Computed values

According to DFT (PBEsol), VPd$_2$Ni$_2$ (#12) has a bulk modulus of 223 GPa.